Simulation summary

Formula	Space group	Case	Functional	Result
TiZnZr	#107	-	PET-OMat-S (machine-learned potential)	average volume per atom 18.4 Å^3/atom
ordered In<sub>0.5</sub>Ga<sub>0.5</sub>P	#156	-0.75% uniaxial strain along [1-100]	PBEsol	elastic strain energy 0.479 meV per atom; applied uniaxial stress (σ > 0 for tension) -0.789 GPa
BCuS<sub>2</sub>	#122	+4.5% uniaxial strain along [001]	PBEsol	minimum optical phonon frequency ω<sub>min</sub> at the Γ point (imaginary modes negative) 106.6 cm-1; directionally averaged lattice thermal conductivity κ<sub>L</sub> at room temperature 13.69 W/(m·K); lattice thermal conductivity perpendicular to the c axis at room temperature 13.13 W/(m·K); lattice thermal conductivity κ<sub>L</sub> along c at room temperature 14.80 W/(m·K); direction-averaged lattice contribution to the thermal conductivity at room temperature with every element isotopically pure 13.88 W/(m·K)
In<sub>2</sub>O<sub>6</sub>SiZn	#148	-	SCAN+rVV10	ΔH<sub>f</sub> -2.09 eV/atom